α-quartz SiO<sub>2</sub> (P3<sub>2</sub>21), complex formed by a fluorine-for-oxygen substitution and an oxygen vacancy, in the q = +1 charge state by r²SCAN → atoms-in-molecules (AIM) charge of one oxygen atom 2.9 Å from the defect's center -1.61 e, atoms-in-molecules (AIM) charge of one oxygen atom 3.1 Å from the defect's center -1.62 e, atoms-in-molecules (AIM) charge of one oxygen atom 3.2 Å from the defect's center -1.60 e, atoms-in-molecules (AIM) charge of one oxygen atom 3.4 Å from the defect's center -1.60 e, atoms-in-molecules (AIM) charge of one oxygen atom 3.6 Å from the defect's center -1.62 e, atoms-in-molecules (AIM) charge of one silicon atom 3.6 Å from the defect's center 3.24 e